Simulation summary

At the r2SCAN level, NiPd2O3 (Pm) shows a mean atomic volume of 11.4 Å^3/atom.

According to r2SCAN, CaZr5C3 (P4/mmm) has an enthalpy of formation of -0.43 eV/atom.

At the r2SCAN+rVV10 level, ZrOSe (P4/nmm) shows a mean atomic volume of 17.0 Å^3/atom.

At the r2SCAN level, CuGaMoO5 (P-1) shows a mean atomic volume of 11.7 Å^3/atom.

At the DD-RSH-CAM with spin-orbit coupling level, ZrIBr (P31m) shows a calculated electronic band gap of 1.43 eV.

At the r2SCAN+U+V (U and V by linear response) level, MgCr3S4 (C2/c) (element: Cr) shows a largest magnetic moment on any atom calculated with r2SCAN+U+V of 3.54 Bohr magnetons.

At the r2SCAN+U level, La2CuO4 (lanthanum cuprate) (P21/c) shows an enthalpy of formation of -2.86 eV/atom.

According to r2SCAN, the (103) surface of Nb10V14GaSn7H2 (Pmmm) has a γ_surf of 1.93 J/m^2.

At the r2SCAN level, La2NbO5 (P4mm) shows a crystallographic density D_x of 5.17 g/cm^3, an E_hull (compound itself excluded from the hull) of 215 meV per atom, a cohesive energy per atom of 6.82 eV/atom and a DOS at the Fermi level of 0.17 per eV per atom.

At the r2SCAN+U level, CuCd3O4 (C2/m) shows an incompressibility of 133 GPa.

At the r2SCAN+U level, Fe17O24 (Cm) shows a maximum atomic magnetic moment μ_max of 3.90 Bohr magnetons and a magnetization of 0.83 T.

At the r2SCAN level, TiW3Si2 (P4mm) shows a total magnetic moment per atom of 0.00 μ_B/atom.

According to r2SCAN+U, SrBiCoSbO6 (Pc) has a crystallographic density D_x of 7.39 g/cm^3.

According to r2SCAN+U, LuCuCo2O4 (P-3m1) has a shear modulus of elasticity of 39 GPa and a Young's modulus (Y) of 106 GPa.

At the r2SCAN level, PdSc2O4 (P21/c) shows a mean atomic volume of 11.7 Å^3/atom.

According to r2SCAN, Zn4In2O6(O2) (P2/m) has a total magnetic moment per atom of 0.00 μ_B/atom.